DFT results

| compound | symmetry | system | method | remark | three-axis average of the transverse orbital MR at a field-mean free path product of 100 T nm [%] | three-axis average of the transverse orbital MR at a field-mean free path product of 1000 T nm [%] | orbital Δρ∥/ρ0 averaged over three axes at Bℓ = 100 T·nm [%] | orbital Δρ∥/ρ0 averaged over three axes at Bℓ = 1000 T·nm [%] |
|---|---|---|---|---|---|---|---|---|
| LuB2C2 | P4/mbm | r2SCAN structure | LAK + Boltzmann transport with a constant mean free path | not checked against measurements | 0.86 | 20 | 0.29 | 9.2 |